DFT results

| crystal | space group | system | theory | remark | result |
|---|---|---|---|---|---|
| cubic InSe | Fm-3m | using the InTe cell parameters | PW91 | - | DOS within ~0.2 eV of EF 0.604 states/eV per atom; mean Fermi speed 7.000 10⁵ m/s |
| cubic HfAg2In | Fm-3m | using the HfCu2In cell parameters | LDA | - | DOS within ~0.2 eV of EF 0.290 states/eV per atom; mean Fermi speed 7.874 10⁵ m/s |
| tetragonal NbRuAgAl | I-4m2 | - | PBE | - | DOS within ~0.2 eV of EF 1.026 states/eV per atom; mean Fermi speed 3.179 10⁵ m/s |
| kotulskite (PdTe) | P63/mmc | - | PBE | - | DOS within ~0.2 eV of EF 0.513 states/eV per atom; mean Fermi speed 5.760 10⁵ m/s |
| cubic CaP6 | Pm-3m | - | r2SCAN | - | DOS within ~0.2 eV of EF 0.418 states/eV per atom |
| MoRu2Al | Fm-3m | - | r2SCAN | - | DOS within ~0.2 eV of EF 1.145 states/eV per atom; mean Fermi speed 2.306 10⁵ m/s |
| rock-salt LuN | - | - | RPBE | - | DOS within ~0.2 eV of EF 0.028 states/eV per atom |
| AgAl | P63/mmc | - | r2SCAN | - | DOS within ~0.2 eV of EF 0.265 states/eV per atom; mean Fermi speed 10.11 10⁵ m/s |
| Ti2CuAl | P4/mmm | - | vdW-DF | - | DOS within ~0.2 eV of EF 0.977 states/eV per atom |
| trigonal Pt2Al3 | P-3m1 | biaxial ε∥ = +1.5%, (0001) plane | PW91 | - | DOS within ~0.2 eV of EF 0.184 states/eV per atom; ΔE vs. the undeformed cell 6.100 meV/atom; average in-plane normal stress (+ tensile, − compressive) 4.015 GPa |
| orthorhombic Ta2NbCN2 | Amm2 | - | PBEsol | - | DOS within ~0.2 eV of EF 0.230 states/eV per atom; GH 175.2 GPa; VRH Young's modulus 442.1 GPa; orientationally averaged unscreened plasma frequency 3.719 eV; direction-averaged resistivity scaling figure of merit (ρ0λ) 19.19 10⁻¹⁶ Ω m²; Poisson's ratio (Hill) 0.262 |
| D022 VAl3 | - | uniaxial strain ∥ [110]: +4.5%, transverse dimensions constant | PBEsol | doubtful | DOS within ~0.2 eV of EF 0.222 states/eV per atom |
| AlB2-type MoB2 | - | - | rev-vdW-DF2 | - | DOS within ~0.2 eV of EF 0.502 states/eV per atom; mean Fermi speed 6.435 10⁵ m/s |
| cubic ordered Mg0.5Cd0.5Ag | Fm-3m | using the MgAg2Zn cell parameters | LDA | - | DOS within ~0.2 eV of EF 0.239 states/eV per atom; mean Fermi speed 14.17 10⁵ m/s |
| trigonal AgCuRu | P3m1 | - | LDA | - | DOS within ~0.2 eV of EF 0.910 states/eV per atom; mean Fermi speed 4.093 10⁵ m/s; orientationally averaged unscreened plasma frequency 6.435 eV; ħω_p,ab 7.024 eV; bare c-axis plasma frequency ωp,c 5.055 eV; direction-averaged resistivity scaling figure of merit (ρ0λ) 6.598 10⁻¹⁶ Ω m² |
| tetragonal PtHg2 | P4/mmm | - | LDA | - | DOS within ~0.2 eV of EF 0.300 states/eV per atom; mean Fermi speed 10.33 10⁵ m/s |
| L12 ZrIr3 | - | - | LDA | - | DOS within ~0.2 eV of EF 0.667 states/eV per atom; mean Fermi speed 5.395 10⁵ m/s |
| NiMo | Pm-3m | on the lattice of WMo | r2SCAN | - | DOS within ~0.2 eV of EF 1.709 states/eV per atom; DOS spin polarization near EF -26.63 %; largest local spin magnetic moment μ_spin 0.611 μB |
| β-brass (CuZn) | Pm-3m | - | r2SCAN | - | DOS within ~0.2 eV of EF 0.236 states/eV per atom; mean Fermi speed 14.01 10⁵ m/s; orientationally averaged unscreened plasma frequency 9.883 eV; direction-averaged resistivity scaling figure of merit (ρ0λ) 7.086 10⁻¹⁶ Ω m² |
| TiRh3 | Pm-3m | on the lattice of HfRh3 | LDA | - | DOS within ~0.2 eV of EF 1.009 states/eV per atom; mean Fermi speed 3.787 10⁵ m/s |
| cubic NiWMoAl | F-43m | using the TiWMoAl cell parameters | LDA | - | DOS within ~0.2 eV of EF 0.874 states/eV per atom; mean Fermi speed 2.978 10⁵ m/s; largest local spin magnetic moment μ_spin 0.001 μB |
| rhombohedral HfNbC2 | R-3m | using the HfZrC2 cell parameters | r2SCAN | - | DOS within ~0.2 eV of EF 0.333 states/eV per atom; mean Fermi speed 6.251 10⁵ m/s; orientationally averaged unscreened plasma frequency 5.530 eV; ħω_p,ab 5.459 eV; bare c-axis plasma frequency ωp,c 5.668 eV; direction-averaged resistivity scaling figure of merit (ρ0λ) 11.03 10⁻¹⁶ Ω m² |
| cubic Li2PdSb | F-43m | - | LDA | - | DOS within ~0.2 eV of EF 0.301 states/eV per atom; mean Fermi speed 8.266 10⁵ m/s; GH 33.55 GPa; VRH Young's modulus 88.72 GPa; single-crystal elastic constant C11 100.3 GPa; single-crystal elastic constant C12 74.74 GPa |
| blue gold (AuIn2) | - | biaxial ε∥ = +3%, (111) plane | PBE | - | DOS within ~0.2 eV of EF 0.369 states/eV per atom; mean Fermi speed 11.14 10⁵ m/s; average in-plane normal stress (+ tensile, − compressive) 2.622 GPa |